Computed values

cadmium indium selenide (#166) by HSE06+D3 => net magnetization 0.00 Bohr magnetons per atom
magnesium tin nitride (#122) by r²SCAN => net magnetization 0.00 Bohr magnetons per atom